Calculated properties

Formula  Symmetry  System  Functional  Result  observed
lithium metaniobate (LiNbO$_{3}$)  C2/c  -  HSEsol  calculated lowest direct bandgap 5.194 eV  LiNbO3 (R3c): smallest direct gap = 3.8 eV (single crystal, optical absorption)
WMo$_{2}$C$_{3}$  Cm  (010) surface, 8.7 Å film  PET-OMat-S (machine-learned potential)  surface energy σ 3.52 J m⁻²  -